Calculated properties

a-TiO2 (4.1 OH/nm²), reaction O-H* + Ru(PhEt)(Et-chd) → O-Ru(Et-chd)(PhEt·H)* (Ru(PhEt)(Et-chd) = (1-ethyl-1,4-cyclohexadiene)(ethylbenzene)ruthenium), 1.46 nm² supercell, gas pressure 10 Pa by transition-state theory on optB88-vdW//r2SCAN+rVV10 (remark: r2SCAN+rVV10 missed its lab check on sticking probabilities; a higher saddle may lie on the way; a lower path may exist; crowded by its periodic images; one patch of a glass that a learned potential made; the saddle covers only part of the step; with estimated vibrations) → log k (base 10, k in s⁻¹) for the surface reaction from the adsorbed state at 250 °C 0.6
a-Al2O3 (7.2 OH/nm²), reaction O-[C3H9Si]* + GaMe3 → O-GaMe2* + [C3H9Si]Me (GaMe3 = trimethylgallium) at a full inhibitor layer of (dimethylamino)trimethylsilane (bound by SiMe3(NMe2) + H* → SiC3H9* + C2H7N; 2.7 per nm²), 1.11 nm² supercell, gas pressure 10 Pa by transition-state theory on optB88-vdW//r2SCAN+rVV10 (remark: not checked against measurements; one patch of a glass that a learned potential made; the slab has a lower form; with estimated vibrations) → log k (base 10, k in s⁻¹) for the surface reaction from the adsorbed state at 250 °C -8.6
SiOCH model surface of methylated a-SiO2 (2.8 Si-CH3/nm², 1.4 OH/nm²), reaction O-[C3H9Si]* + Ru(acac)3 → O-Ru(acac)2* + [C3H9Si]acac (Ru(acac)3 = tris(acetylacetonato)ruthenium) at a full inhibitor layer of (dimethylamino)trimethylsilane (bound by SiMe3(NMe2) + H* → SiC3H9* + C2H7N; 0.7 per nm²), 1.45 nm² supercell, gas pressure 10 Pa by transition-state theory on HSE06-D3(BJ)//r2SCAN+rVV10 (remark: not checked against measurements; a higher saddle may lie on the way; crowded by its periodic images; from a constrained structure, not a true saddle; one patch of a glass that a learned potential made; the slab may have a lower form; with estimated vibrations) → log k (base 10, k in s⁻¹) for the surface reaction from the adsorbed state at 250 °C -19.0
amorphous Ta2O5 with 4.7 OH per nm², carrying the product of O-H* + Ru(tmm)(CO)3 → O-Ru(CO)3(tmm·H)*, reaction Ru(CO)3(tmm·H)* + H2 → Ru(CO)2(tmm·H)(H2)* + CO, 1.27 nm² cell, gas at 10 Pa by transition-state theory on HSE06-D3(BJ)//r2SCAN+rVV10 (remark: not checked against measurements; a lower path may exist; one patch of a glass that a learned potential made; the slab has a lower form; with estimated vibrations) → log k (base 10, k in s⁻¹) for the surface reaction from the adsorbed state at 250 °C -0.1
pristine Ru(0001), reaction [C4H11O3P]* + Ru(tmm)(CO)3 → [C4H11O3P]Ru(tmm)(CO)2* + CO (Ru(tmm)(CO)3 = tricarbonyl(trimethylenemethane)ruthenium) at a full inhibitor layer of butylphosphonic acid (bound by BuPO3H2 → PC4H10O3* + ½ H2; 5.7 per nm²), less one molecule per cell,, 1.57 nm² supercell, gas pressure 10 Pa by transition-state theory on rev-vdW-DF2//r2SCAN+rVV10 (remark: not checked against measurements; from a constrained structure, not a true saddle; the reference layer relaxed to a lower form; with estimated vibrations) → log k (base 10, k in s⁻¹) for the surface reaction from the adsorbed state at 250 °C -27.1
a-Si3N4 surface bearing 4.3 NH2 groups and 4.3 NH groups per nm², reaction [C11H19O2]* + MoCl5 → Cl* + [C11H19O2]MoCl4 at a full inhibitor layer of 2,2,6,6-tetramethyl-3,5-heptanedione (enol) (bound by Hthd + NH2* → C11H19O2* + NH3; 1.7 per nm²), 1.16 nm² supercell, gas pressure 10 Pa by transition-state theory on HSE06-D3(BJ)//r2SCAN+rVV10 (remark: not checked against measurements; a structure isn't fully relaxed; from a constrained structure, not a true saddle; its edge-sharing tetrahedra may be unusually reactive; its electronic state is in doubt; one patch of a glass that a learned potential made; the slab has a lower form; with estimated vibrations) → log k (base 10, k in s⁻¹) for the surface reaction from the adsorbed state at 400 °C -28.1
bare TiN(100), reaction HfCp2Cl2 → Hf(C5H5)2Cl* + Cl* (HfCp2Cl2 = dichlorobis(cyclopentadienyl)hafnium), 1.16 nm² cell, gas at 10 Pa by transition-state theory on optB88-vdW//r2SCAN+rVV10 (remark: r2SCAN+rVV10 missed its lab check on sticking probabilities) → log k (base 10, k in s⁻¹) for the surface reaction from the adsorbed state at 250 °C 7.4
pristine Cu(111), reaction Zr(NMe2)4 → Zr(NMe2)3* + NMe2* (Zr(NMe2)4 = tetrakis(dimethylamido)zirconium) at a full inhibitor layer of acetic acid (bound by AcOH → C2H3O2* + ½ H2; 6.7 per nm²), 1.48 nm² supercell, gas pressure 10 Pa by transition-state theory on rev-vdW-DF2//r2SCAN+rVV10 (remark: not checked against measurements; an unconfirmed saddle; the inhibitors move aside, over an unknown barrier; with estimated vibrations) → log k (base 10, k in s⁻¹) for the surface reaction from the adsorbed state at 250 °C -5.3
a-HfO2 (6.7 OH/nm²), reaction O-H* + Hf(NMe2)4 → O-Hf(NMe2)3* + HNMe2 (Hf(NMe2)4 = tetrakis(dimethylamido)hafnium) at a full inhibitor layer of benzenethiol (bound by PhSH + OH* → C6H5S* + H2O; 4.2 per nm²), less one molecule per cell,, 1.19 nm² supercell, gas pressure 10 Pa by transition-state theory on HSE06-D3(BJ)//r2SCAN+rVV10 (remark: not checked against measurements; a surface atom is drawn up, over an unknown barrier; from a constrained structure, not a true saddle; one patch of a glass that a learned potential made; with estimated vibrations) → log k (base 10, k in s⁻¹) for the surface reaction from the adsorbed state at 250 °C -4.8
H-terminated Si0.5Ge0.5(100)-(2×1) (one H per dimer atom), reaction Ge-H* + Si2H6 → Ge-SiH3* + SiH4, 1.22 nm² supercell, gas pressure 10 Pa by transition-state theory on HSE06-D3(BJ)//r2SCAN+rVV10 (remark: r2SCAN+rVV10 missed its lab check on sticking probabilities; one random arrangement of the alloy; with estimated vibrations) → log k (base 10, k in s⁻¹) for the surface reaction from the adsorbed state at 250 °C -8.0
bare Mo(110), reaction SiMe3(NHSiMe3) → hmds* + H* (by N-H scission; SiMe3(NHSiMe3) = hexamethyldisilazane), 1.12 nm² cell, gas at 10 Pa by transition-state theory on rev-vdW-DF2//r2SCAN+rVV10 (remark: this method missed its lab check on sticking probabilities; with estimated vibrations) → log k (base 10, k in s⁻¹) for the surface reaction from the adsorbed state at 250 °C 7.2